Simulation summary

## a-InGaZnO4 (cooled at 270 K/ps) with interstitial H, realization no. 2 of the 168-atom cell
DD-PBE0 + transition-state theory with r²SCAN prefactors results
remark: a learned potential made the glass; the activation energy is too high, to judge by measurements
log10 of the effective defect diffusivity in cm²/s at 200 °C, Fermi level at the conduction band minimum, including trapping at charge -1: -17.3
log10 of the effective defect diffusivity in cm²/s at 400 °C, Fermi level at the conduction band minimum, including trapping at charge -1: -12.5